Calculated properties

missing Ge atom close to the GeO2/Ge(001) heterointerface, Ge side of interface 1, 7.9 Å in, site bound to 4 Ge by HISS (remark: one site in one model; shallow levels aren't counted) => thermodynamically stable charge state with the Fermi level at the Ge valence band maximum 0.00 e, equilibrium defect charge for the Fermi level at EC of Ge -3 e
missing Ge atom close to the HfO2/Ge(001) heterointerface, at a depth of 7.5 Å in the Ge from interface 1, between its upper (001) surface and HfO2, site bound to 4 Ge by HSE06 (remark: one site in one model; shallow levels aren't counted; a nearby site is lower; a lower state of another sort isn't counted) => thermodynamically stable charge state with the Fermi level at the Ge valence band maximum 0.00 e, equilibrium defect charge for the Fermi level at EC of Ge -2 e